Calculated properties

Compound & Case & Theory & Remark & Result \\
\hline
w-aluminum nitride & Mo-for-Al substitution, charge 0, spin 1/2, about Cs symmetry, nucleus: Al with 4 N at 1.87 to 1.91 Å, 3.3 Å from the atom with the most spin, mean of 2 alike & HSE06 & the ground state is unsure; the sign means little, as η is near 1 & quadrupole coupling eQVzz/h of ²⁷Al -3.13 MHz; field-gradient asymmetry η 0.92 \\
alpha-aluminium oxide & Mo-for-Al substitution, charge 0, spin 3/2, about C3 symmetry, nucleus: Al with 6 O at 1.82 to 1.99 Å, 3.27 Å from the atom with the most spin, mean of 3 alike & r2SCAN on HSE06 geometries & the sign means little, as η is near 1 & quadrupole coupling eQVzz/h of ²⁷Al -2.84 MHz \\